DFT results

Q: What does DFT-HSE06 give for NaLi2AsS4 in I-42m?
A: The calculated minimum direct band gap is 3.03 eV and the calculated band-gap energy (incl. SOC) is 3.03 eV.

Task: estimate the DFT-HSE06 result for LiLa2AgO2Se2 in No. 115.
Answer: calculated minimum direct band gap 2.97 eV and calculated band-gap energy (incl. SOC) 2.88 eV

Task: estimate the DFT-HSE06 result for LaAgSe2 in No. 166.
Answer: calculated minimum direct band gap 2.81 eV and calculated band-gap energy (incl. SOC) 2.55 eV

Task: estimate the DFT-HSE06 result for BaLu2S4 in No. 62.
Answer: calculated minimum direct band gap 2.59 eV and calculated band-gap energy (incl. SOC) 2.57 eV

Q: What does GW (G0W0@r2SCAN) give for inverse spinel nickel manganite in No. 74?
A: The calculated minimum direct band gap is 1.20 eV, the calculated band-gap energy (incl. SOC) is 1.08 eV, the separation of the spin-resolved valence band edges E_v↑ and E_v↓ is 0.23 eV, the energy separation between the spin-up and spin-down conduction band minima is 0.68 eV, the quasi-particle pole strength at the valence band top is 0.64 and the quasi-particle pole strength at the conduction band bottom is 0.66.

Q: What does DFT-HSE06 give for Rb3Na2PuF9 in No. 164?
A: The calculated minimum direct band gap is 3.86 eV.

Q: What does DFT-HSE06 give for Ca2InVO6 in No. 14?
A: The calculated minimum direct band gap is 3.39 eV and the calculated band-gap energy (incl. SOC) is 3.31 eV.

Q: What does DFT-HSE06 give for Rb2HgMnBr6 in No. 12?
A: The calculated minimum direct band gap is 1.59 eV and the calculated band-gap energy (incl. SOC) is 1.58 eV.